Computed values

Formula; Symmetry; System; Theory; Remark; Result; lab value
hcp zinc; P6₃/mmc; +2% uniaxial strain along [0001], other dimensions held; PBE+D3(BJ); doubtful; "⟨v_F⟩ 14.56 10⁵ m/s; strain energy 2.902 meV per atom"; -
delafossite PtCoO₂; -; -0.75% biaxial strain in the (0001) plane; optB88-vdW; -; ⟨v_F⟩ 5.808 10⁵ m/s; -
L11 CuPt; -; -; PBEsol; -; ⟨v_F⟩ 7.465 10⁵ m/s; -
NiIn3; Immm; -; r2SCAN+rVV10; doubtful; ⟨v_F⟩ 9.029 10⁵ m/s; -
TlGaBi₂; P3m1; -; PBE; doubtful; ⟨v_F⟩ 3.240 10⁵ m/s; -
HfN; F-43m; -; PBE; doubtful; ⟨v_F⟩ 7.402 10⁵ m/s; -
ordered NbAs₀.₅P₀.₅; Imm2; -0.8% biaxial strain in the (001) plane; TPSS; doubtful; ⟨v_F⟩ 3.317 10⁵ m/s; -
Se; Pmc21; at 4 GPa; rSCAN; doubtful; ⟨v_F⟩ 12.97 10⁵ m/s; -
SrPdO₂; P4/mmm; -; PBE; -; "⟨v_F⟩ 2.542 10⁵ m/s; G_VRH 51.77 GPa; E_Hill 133.4 GPa; second-order elastic constant C11 243.5 GPa; second-order elastic constant C12 125.2 GPa; second-order elastic constant C13 39.37 GPa"; -
In; Pm-3m; -; optB88-vdW; doubtful; ⟨v_F⟩ 12.71 10⁵ m/s; -
cerium antimonide; Fm3̄m; -2% biaxial strain in the (001) plane; PBEsol; -; "⟨v_F⟩ 0.822 10⁵ m/s; maximum local spin moment 0.619 μ_B; strain energy 14.36 meV per atom; average in-plane stress (tensile positive) -3.885 GPa"; unstrained CeSb (NaCl structure, Fm-3m): ordered moment 2.06 μB (for Ce)
LiZn; Pm3̄m; -; PBE; doubtful; ⟨v_F⟩ 10.40 10⁵ m/s; -
NbMo₂; P3̄m1; -; LDA; doubtful; ⟨v_F⟩ 7.416 10⁵ m/s; -
Cu3Ni; I4/mmm; +1% uniaxial strain along [100]; r2SCAN; -; "⟨v_F⟩ 5.938 10⁵ m/s; strain energy 0.299 meV per atom; longitudinal stress in uniaxial tension (+) or compression (−) 1.008 GPa"; -
TiTaRu₂; P4/mmm; +0.5% biaxial strain in the (001) plane; PBE; -; ⟨v_F⟩ 3.041 10⁵ m/s; -
MnPt₃; Pm3̄m; on the lattice of MnCo3; PBEsol; doubtful; ⟨v_F⟩ 4.179 10⁵ m/s; -